At the HSE06 on r²SCAN geometries level, a Zn atom (bonded to 4 O; to 5 O without the defect; 3.92 Å from the defect) at an O vacancy holding one H (charge -1; as H on metal; the missing O was bonded to 1 In, 1 Ga and 2 Zn; nearest metals Ga at 1.9 Å, In at 2.2 Å, Zn at 2.2 Å, Zn at 2.7 Å and Zn at 3.6 Å) in InGaZnO4 (amorphous, quench rate = 270 K/ps) (remark: such values missed their lab check; a learned potential made the glass; it may ionize in a larger cell; metals trap two of the electrons, and in HSE06 such forms are almost never as stable as charge +1) shows a ⁶⁷Zn quadrupole coupling constant (C_Q) of 28.3 MHz.